Computed values

InMo2N3 in P2_1 was studied in r2SCAN+rVV10, where its formation energy from the elements equals -0.50 eV per atom.
Within DFT (r2SCAN), TiZnSn6 in Pbcm is found to have a formation energy from the elements of -0.03 eV per atom.
Within HSEsol, Cs2SnGeCl6 in Fm-3m is found to have a formation energy from the elements of -1.47 eV per atom.
Within r2SCAN+D4, ZnGeSb2 in R3m is found to have a formation energy from the elements of 0.01 eV per atom.
Ti4MnGaAl2 in P4/mmm was studied in DFT (r2SCAN), where its formation energy from the elements equals -0.38 eV per atom.
Within DFT (r2SCAN), IrSi2 in Fm-3m is found to have a formation energy from the elements of -0.53 eV per atom.
magnesium aluminate in P2_1 was studied in DFT (r2SCAN), where its formation energy from the elements equals -3.04 eV per atom. In experiments on MgAl2O4 (spinel, Fd-3m), the formation enthalpy is -2299.9 kJ/mol.
Within DFT (r2SCAN), AgNbO4 in P2/c is found to have a formation energy from the elements of -1.62 eV per atom.